Calculated properties

| Formula | Case | Theory | Remark | Result |
|---|---|---|---|---|
| Sb-substituted SiGe (F-43m, 3.7% Sb occupancy on the Ge site, 8.7×10²⁰ cm⁻³) | ordered alloy phase, periodic dopants in the neutral charge state, undoped r2SCAN lattice vectors, spin-orbit effects omitted | HSE06 on r2SCAN geometries | this method missed its lab check | Fermi level with the valence band maximum set to zero 1.331 eV; electron optical mass 0.364 mₑ; ħω_p 1.81 eV |
| SnO2 (P42/mnm) with As on 6.25% of the Sn sites (1.7×10²¹ cm⁻³) | periodic array of neutral dopants, at the undoped r2SCAN lattice, no spin-orbit coupling | HSE06 on r2SCAN geometries | this method missed its lab check; the Fermi level is uncertain | Fermi level with the valence band maximum set to zero 3.661 eV; increase in the optical gap ΔEg,opt 1.070 eV |
| InAs (F-43m) with Sn on 3.12% of the In sites (5.6×10²⁰ cm⁻³) | periodic array of neutral dopants, at the undoped r2SCAN+rVV10 lattice, no spin-orbit coupling | LAK on r2SCAN geometries | the same calculation in HSE06 missed its lab check; the Fermi level is uncertain; the sampled k-points may miss some valleys | Fermi level with the valence band maximum set to zero 1.697 eV; increase in the optical gap ΔEg,opt 1.217 eV |
| 3C-SiC (F-43m) with As on 3.7% of the Si sites (1.8×10²¹ cm⁻³) | periodic array of neutral dopants, at the undoped r2SCAN lattice, no spin-orbit coupling | r²SCAN | the same calculation in HSE06 missed its lab check | Fermi level with the valence band maximum set to zero 2.409 eV; electron optical mass 0.386 mₑ; ħω_p 2.53 eV |
| As-doped 3C-SiC (F-43m, 4.5×10²⁰ cm⁻³, 0.926% of Si sites substituted) | periodically repeated neutral dopants, lattice constants fixed at the undoped r2SCAN values, no SOC | r²SCAN | the same calculation in HSE06 missed its lab check | Fermi level with the valence band maximum set to zero 2.013 eV; electron optical mass 0.328 mₑ; ħω_p 1.37 eV |
| R3m-phase InGaZnO4 doped on the Zn site at Al/(Al + Zn) = 11.1 at.% (1.4×10²¹ Al atoms/cm³) | layered Ga/Zn ordering, periodically repeated neutral impurities, r2SCAN lattice of the pure host crystal, spin-orbit coupling not included | HSE06 on r2SCAN geometries | this method missed its lab check | Fermi level with the valence band maximum set to zero 4.301 eV; increase in the optical gap ΔEg,opt 1.318 eV; electron optical mass 0.446 mₑ; ħω_p 2.05 eV |
| β polymorph of Ga2O3 (C2/m) with 6.3×10²⁰ tungsten atoms per cm³ in place of 1.67% of its gallium atoms | periodic supercell, dopant charge state q = 0, site next to 6 O, undoped r2SCAN cell parameters, site point group m, SOC not included | LAK on r2SCAN geometries | the same calculation in HSE06 missed its lab check; dopant states pin the Fermi level, so the carrier count is an estimate | Fermi level with the valence band maximum set to zero 3.534 eV; increase in the optical gap ΔEg,opt 0.290 eV |
| Ta-substituted β-Ga2O3 (C2/m, Ta on Ga sites, Ta/(Ta+Ga) = 8.33 at.%, 3.2×10²¹ cm⁻³) | neutral dopant in a periodic supercell, site coordinated by 6 O, undoped r2SCAN lattice parameters, without SOC | LAK on r2SCAN geometries | the same calculation in HSE06 missed its lab check; dopant states pin the Fermi level, so the carrier count is an estimate | Fermi level with the valence band maximum set to zero 4.961 eV; increase in the optical gap ΔEg,opt 1.718 eV; electron optical mass 0.543 mₑ; ħω_p 2.23 eV |
| heavily fluorine-doped ZnO (P63mc, 6.25% of the oxygen replaced, 2.6×10²¹ dopant atoms/cm³) | periodically repeated neutral dopants, lattice constants fixed at the undoped r2SCAN values, no SOC | TASK on r2SCAN geometries | the same calculation in HSE06 missed its lab check | Fermi level with the valence band maximum set to zero 3.490 eV; increase in the optical gap ΔEg,opt 1.659 eV; electron optical mass 0.568 mₑ; ħω_p 2.54 eV |
| Te-doped 3C-SiC (F-43m, 4.5×10²⁰ cm⁻³, 0.926% of Si sites substituted) | periodically repeated neutral dopants, lattice constants fixed at the undoped r2SCAN values, no SOC | TASK on r2SCAN geometries | the same calculation in HSE06 missed its lab check | Fermi level with the valence band maximum set to zero 2.375 eV; electron optical mass 0.337 mₑ; ħω_p 1.91 eV |
| 4H-SiC:Sb (P63mc, [Sb] = 1.3×10²¹ cm⁻³, 2.78% of Si sites) | periodically repeated neutral dopants, k site coordinated by 4 C, r2SCAN lattice constants of the pristine host, site symmetry 3m, no SOC | TASK on r2SCAN geometries | the same calculation in HSE06 missed its lab check; another form is close in energy, and other methods may prefer it | Fermi level with the valence band maximum set to zero 3.302 eV; electron optical mass 0.425 mₑ; ħω_p 2.09 eV |
| Si-doped GaN (P63mc, 2.08% of Ga sites substituted, 9.2×10²⁰ cm⁻³) | periodically repeated neutral dopants, lattice constants fixed at the undoped r2SCAN values, no SOC | LAK on r2SCAN geometries | the same calculation in HSE06 missed its lab check | Fermi level with the valence band maximum set to zero 3.816 eV; increase in the optical gap ΔEg,opt 1.272 eV; electron optical mass 0.423 mₑ; ħω_p 1.73 eV |